Simulation summary

Crystal & System & Method & Remark & Thermodynamic charge transition level ε(-1/-2) referenced to the Si$_{0.5}$Ge$_{0.5}$ valence band maximum [eV] \\
\hline
V_Si near the interface of SiO$_2$ on strain-relaxed Si$_{0.5}$Ge$_{0.5}$(001) & Si$_{0.5}$Ge$_{0.5}$ side of interface 2, d = 3.3 Å, NN = 2 Ge + 2 Si & TASK & one site in one model; a nearby site is lower; a lower state of another sort isn't counted; the same calculation in HSE06 missed its lab check & 0.79 \\